Simulation summary

* rhombohedral Al3 As8 B2 Ga3 (#160): GGA-PBEsol (remark: doubtful: the gap is so narrow that the bands may be crossed or inverted) calculated band-gap energy 0.12 eV
* tetragonal intermetallic MoPt₃Al₂ (#123), on the lattice of MoRu3Al2: HSE12s calculated band-gap energy 0.00 eV
* trigonal intermetallic Cu₃Rh₂Pt (#156): HSE06 calculated band-gap energy 0.00 eV
* ZrS2 (P63mc): HISS calculated band-gap energy 2.28 eV [observed: ZrS2 (1T, P-3m1): band gap = 1.68 eV]
* B20 chromium monogermanide: HSE12 calculated band-gap energy 0.00 eV
* monoclinic Al1 As1 Ga3 Sb3 (#8), on the lattice of Ga3AlPSb3: vdW-DF-cx calculated band-gap energy 0.25 eV
* monoclinic SrAgO₂ (strontium silver oxide) (#12): HSE06 calculated band-gap energy 1.89 eV
* orthorhombic intermetallic ZrCoZn (#63), -0.8% uniaxial strain along [001]: HSE06 calculated band-gap energy 0.00 eV
* monoclinic Ga3 In3 P4 Sb2 (#8), +1.6% biaxial strain in the (001) plane: r²SCAN calculated band-gap energy 0.37 eV
* orthorhombic intermetallic VRu (#65): HSE06 calculated band-gap energy 0.00 eV [observed: VRu (CsCl type, Pm-3m): band gap = 0 eV (a metal, no gap)]
* tetragonal AgMg₂InO₄ (silver magnesium indium oxide) (#121): WC calculated band-gap energy 0.38 eV
* monoclinic Li1 S2 Se1 V1 (#8): HSE06 calculated band-gap energy 1.65 eV